Calculations on a sheet of ZnIn2S4 in P63mc (1 layer) with r2SCAN+D3(BJ) yield a cleaving energy of 0.56 J/m2.

Calculations on a neutral Au vacancy in HfAuCu4 in F-43m (24-atom cell, from the pure elements) with optB86b-vdW (remark: doubtful: it includes the strain energy of another functional's geometry) yield an E_f of 2.81 eV.

Calculations on a two-dimensional (2D) nanosheet of rhombohedral Pt₃MnO₈ in R3̄m, #166 (1 layer) with HSEsol (remark: not the ground state) yield a maximum atom-resolved spin moment of 3.119 μB.

Calculations on the (11-20) surface of Ti4SnPN2 in P-6m2 (4.7 Å film) with rev-vdW-DF2 yield a work function of 3.81 eV.

Calculations on orthorhombic Pt₂Hf₃Mg in Pmc2₁, #26 with DFT-PBEsol yield a cell volume per atom of 19.5 Å^3/atom.

Calculations on AuAg4 in R-3m with DFT-r2SCAN yield a cell volume per atom of 17.3 Å^3/atom.

With DFT-r2SCAN, we obtain for Ti3Mo2Co in P4/mmm a magnetic moment per atom of 0.04 μ_B/atom.

Calculations on a neutral Ge-on-Li antisite (site 2 of 2) in Li2PbGeCl6 in R3 (40-atom cell, from the pure elements) with DFT-r2SCAN yield an E_f of 5.25 eV.